DFT results

[optB88-vdW//r2SCAN+rVV10] amorphous Si₃N₄, surface groups: 4.3 NH₂/nm² + 4.3 NH/nm², reaction N-H* + HfCp(NMe2)3 → N-Hf(C5H5)(NMe2)2* + HNMe2 (HfCp(NMe2)3 = (cyclopentadienyl)tris(dimethylamido)hafnium) at a full inhibitor layer of butylamine (bound by BuNH2 → C4H11N*; 1.7 per nm²), slab cell with a surface area of 1.16 nm² (remark: not checked against measurements; an unconfirmed saddle; its edge-sharing tetrahedra may be unusually reactive; one patch of a glass that a learned potential made; the slab has a lower form): transition-state energy referenced to the reactants at infinite separation = -0.15 eV, activation energy from the adsorbed state = 1.19 eV, ETS(inhibited) − ETS(uninhibited), each at its best site = 0.46 eV
[rev-vdW-DF2//r2SCAN+rVV10] amorphous SiO₂ with 4.1 OH per 100 Å² of surface, reaction [C11H19O2]* + Ru(EtCp)2 → EtCp* + [C11H19O2]Ru(EtCp) (Ru(EtCp)2 = bis(ethylcyclopentadienyl)ruthenium) at a full inhibitor layer of 2,2,6,6-tetramethyl-3,5-heptanedione (enol) (bound by Hthd + OH* → C11H19O2* + H2O; 1.4 per nm²), slab cell with a surface area of 1.45 nm² (remark: not checked against measurements; a structure isn't fully relaxed; from a constrained structure, not a true saddle; one patch of a glass that a learned potential made; the reference layer relaxed to a lower form; the slab has a lower form): transition-state energy referenced to the reactants at infinite separation = 7.29 eV, activation energy from the adsorbed state = 8.05 eV
[rev-vdW-DF2//r2SCAN+rVV10] amorphous HfO₂ with 6.7 OH per 100 Å² of surface, reaction [C4H9O3P]H* + MoCl5 → [C4H9O3P]MoCl4* + HCl at a full inhibitor layer of butylphosphonic acid (bound by BuPO3H2 + OH* → PC4H10O3* + H2O; 3.3 per nm²), less one molecule per cell,, slab cell with a surface area of 1.19 nm² (remark: not checked against measurements; from a constrained structure, not a true saddle; one patch of a glass that a learned potential made; the true top may be higher): transition-state energy referenced to the reactants at infinite separation = 0.52 eV, activation energy from the adsorbed state = 1.70 eV
[ωB97M-V//r2SCAN+rVV10] amorphous Al₂O₃ with 7.2 OH per 100 Å² of surface, reaction O-H* + Ru(cymene)(chd) → O-Ru(chd)(cymene·H)* (Ru(cymene)(chd) = (1,3-cyclohexadiene)(p-cymene)ruthenium), slab cell with a surface area of 1.11 nm² (remark: r2SCAN+rVV10 missed its lab check on barriers; a lower path may exist; an approximate top, which may be no true saddle; crowded by its periodic images; one patch of a glass that a learned potential made; the slab has a lower form): transition-state energy referenced to the reactants at infinite separation = 0.91 eV